Simulation summary

baria [P4/nmm, #129] by HSE06 => theoretical band gap 4.82 eV; vs experiment: BaO (Fm-3m): band gap 4.2 eV (single crystal)
Hf₂SbS₄Br₃ [P3̄, #147] by PBE => density 4.21 g/cm³, energy above competing phases 1 meV/atom, cohesive energy 4.39 eV/atom